tetragonal Ga$_{7}$As$_{6}$Sb (I$\bar{4}$m2, tetragonal)
functional: PET-MAD-S 1.6+D3(BJ) (machine-learned potential)
bulk modulus: 63 GPa

rhombohedral ordered Cd$_{0.5}$Zn$_{0.5}$S (R3m, rhombohedral), -2.4% axial strain along [0001] at fixed cross-section
functional: HSE
calculated band gap: 2.56 eV

cubic InAlLa$_{6}$C$_{2}$ (Fm$\bar{3}$m, cubic)
functional: GGA-PBEsol
volume: 27.3 Å³/atom

monoclinic NbLu$_{2}$KO$_{6}$ (C2/m, monoclinic)
functional: GGA-PBEsol
remark: doubtful
hole mass (harmonic mean over directions): 1.894 m_e

tetragonal Al$_{5}$Rh$_{3}$Pt$_{2}$ (P4/mmm, tetragonal)
functional: GGA-PBEsol
remark: without LO-TO splitting
highest zone-center phonon frequency: 374 cm-1

NaCuS (P4/nmm)
functional: GGA-PBEsol
elastic constant C13: 35.64 GPa
elastic constant C33: 82.91 GPa
elastic constant C44: 28.48 GPa
Poisson's ratio (Hill average): 0.275
longitudinal speed of sound in a polycrystal: 4.790 km/s
transverse speed of sound in a polycrystal: 2.671 km/s

NaMgAsO4 (I-4)
functional: TASK
mean electron effective mass: 0.63 m_e

cubic SnPdScMg (F$\bar{4}$3m, cubic)
functional: HSE
density of states within about 0.2 eV of the Fermi level: 0.365 states/eV per atom
elastic constant C11: 93.41 GPa
elastic constant C12: 80.85 GPa
elastic constant C44: -24.78 GPa

ScSb2Se2S2Br (C2/m), +2% uniaxial strain along [010], other dimensions held
functional: HSE06+D3(BJ)
calculated band gap: 1.78 eV

rhombohedral C$_{5}$As$_{4}$ (R3c, rhombohedral)
functional: r²SCAN
mean electron effective mass: 3.03 m_e

monoclinic ZnTiZrN (P2/m, monoclinic)
functional: r²SCAN
density of states within about 0.4 eV of the Fermi level: 0.505 states/eV per atom
highest zone-centre vibration of the computed cell: 597.0 cm⁻¹
energy of mixing from Ti2ZnN and Zr2ZnN in the R-3m structure: 61.18 meV/atom

BaMg2AsSb (P3m1)
functional: WC
calculated band gap: 0.78 eV

hexagonal Al$_{2}$PtZr$_{6}$ (P$\bar{6}$2m, hexagonal)
functional: GGA-PBEsol
formation energy: -0.50 eV/atom

KGaO2 (P63/mmc), on the lattice of KScO2
functional: r²SCAN+D3(BJ)-ATM
lowest optical phonon at the zone centre (negative if imaginary): 54.78 cm⁻¹
mean electronic relative permittivity: 3.637
long-wavelength refractive index (mean over directions): 1.907
birefringence (extraordinary less ordinary index): -0.176

monoclinic InHf (P2$_{1}$/m, monoclinic)
functional: HSE
density of states within about 0.2 eV of the Fermi level: 0.593 states/eV per atom
mean Fermi velocity: 4.872 10⁵ m/s

AuBiIn (F-43m)
functional: DFT-LDA
formation energy: -0.10 eV/atom